Simulation summary

B3LYP-D4/C-PCM predicts that the second transition state in the aqueous cleavage of the Si-As bond of Si(OH)3-AsH2 (a cluster model of arsenic-doped silicon) by HF2⁻ (3 further explicit waters, etchant at 1 mol/L, associative path; at this point: Si-As breaks) has an internuclear distance of the scissile Si–As bond to the leaving group of 3.155 Å and an abs(ν_imag) of 69 cm^-1.
B3LYP-D4/C-PCM gives the first transition state in the aqueous cleavage of the Si-As bond of SiH2(OH)-AsH2 (a cluster model of arsenic-doped silicon) by HF (3 further explicit waters, etchant at 1 mol/L, associative path; at this point: Si-F forms and 2 H transfers) an internuclear distance of the scissile Si–As bond to the leaving group of 2.404 Å, an abs(ν_imag) of 520 cm^-1, an internuclear distance of the nascent Si–F bond of 1.920 Å and a ∠(incoming group···central atom–leaving group) of 85 deg.
B3LYP-D4/C-PCM gives the third transition state in the aqueous cleavage of the Si-As bond of Si(OH)3-AsH2 (a cluster model of arsenic-doped silicon) by water (3 further explicit waters, in pure water, associative path; at this point: 2 H transfers) an internuclear distance of the scissile Si–As bond to the leaving group of 3.960 Å and an abs(ν_imag) of 262 cm^-1.